First-principles data

- Tm₃B₄₉C₇ in P1: r²SCAN ΔEf -0.27 eV/atom
- Rb₇Li₅Cd₃Mn₂Fe₂Se₁₄ in C2: r2SCAN+rVV10 ΔEf -1.16 eV/atom
- CoIr₂O₄ in Fd3̄m: r2SCAN+U ΔEf -0.81 eV/atom
- GeSb₂Se₅ in Pbam: r2SCAN+rVV10 ΔEf -0.15 eV/atom
- Nb₄Mn₃Ge in I4/mmm: r²SCAN ΔEf -0.10 eV/atom
- Cs₂Cu₂TiTe₄ in C222: r²SCAN ΔEf -0.87 eV/atom
- Sc₂ZrSiP₂S₁₂ in P1̄: r2SCAN+rVV10 ΔEf -1.14 eV/atom
- VSb2Se7 in P-1: r2SCAN+rVV10 ΔEf -0.35 eV/atom